| Formula | Case | Theory | Remark | Result |
|---|---|---|---|---|
| surface step CHCCHO* + O* → CHCCO* + OH* on the (100) face of rhodium | - | harmonic transition-state theory on optB88-vdW//rev-vdW-DF2 | the same calculation in rev-vdW-DF2 missed its lab check on barriers | 200 °C forward rate constant per site at unit coverages, log10(k/s⁻¹) 2.3; 300 °C forward rate constant per site at unit coverages, log10(k/s⁻¹) 4.3; 400 °C forward rate constant per site at unit coverages, log10(k/s⁻¹) 5.7; lg(k_rev/s⁻¹) at 300 °C, site-normalised, unit coverages 3.0 |
| elementary step CH₃OH* → CH₃* + OH* over Ir(111) in the presence of 2.9 preadsorbed CH₂CHCH₂ species per nm² | A = 1.03 nm² | harmonic transition-state theory on r²SCAN+rVV10//rev-vdW-DF2 | the same calculation in rev-vdW-DF2 missed its lab check on clean surfaces' barriers; the program warned about an electronic state; a lower path, on which other bonds change too, may exist | log10(kf/s⁻¹) at 200 °C -7.3; log10(kf/s⁻¹) at 300 °C -3.9; log10(kf/s⁻¹) at 400 °C -1.4; lg(k_rev/s⁻¹) at 300 °C, site-normalised, unit coverages -6.0; base-10 logarithm of the reaction probability per incident gas molecule at 300 °C, if not blocked by the layer -14.4 |
| reaction Ru(C2H5)Cp(CO)2* → Ru(C2H5)(CO)2* + (Cp)* on Ru(0001) precovered with 10.1 O per nm² | A = 1.59 nm² | harmonic transition-state theory on RPBE//rev-vdW-DF2 | a lower path may have been missed; DFT didn't follow the whole path; may be too fast, as any rise to the separated fragments isn't counted; the reactant is unbound in this method, so this means little | log10(kf/s⁻¹) at 200 °C 9.4; log10(kf/s⁻¹) at 300 °C 10.5; log10(kf/s⁻¹) at 400 °C 11.2 |
| MoO₂Br₂(a) → MoO₂Br(a) + Br(a) on the Mo(110) surface with a preadsorbed aluminum density of 14.3 atoms/nm² | A = 1.12 nm² | harmonic transition-state theory on r²SCAN+rVV10//rev-vdW-DF2 | the same calculation in rev-vdW-DF2 missed its lab check on clean surfaces' barriers; an adsorbed state may be short-lived; it may split as it lands; may be too fast, as any rise to the separated fragments isn't counted | log10(kf/s⁻¹) at 200 °C 5.9; log10(kf/s⁻¹) at 300 °C 7.1; log10(kf/s⁻¹) at 400 °C 7.9 |